Computed values

Task: estimate the r²SCAN result for an In atom (neighbours O at 2.07, 2.09, 2.14, 2.15 and 2.24 Å; nearest metal Zn at 2.92 Å; 2.34 Å from the defect) at an O vacancy (charge +2; the missing O was bonded to 2 In and 1 Zn; nearest metals Zn at 2.3 Å, In at 2.3 Å, In at 2.5 Å, Zn at 3.0 Å and Zn at 3.1 Å) in amorphous In-Zn-O with In:Zn = 5:1 (remark: not checked against measurements; a learned potential made the glass; without the cell's charged background, about 0.2 eV higher per unit of positive charge; with the core hole its sign may differ).
Answer: initial-state In 1s core-level binding energy shift relative to the In average in the defect-free film 0.36 eV and initial-state contribution to the In 1s binding energy shift, referenced to the same atom with no defect present 1.01 eV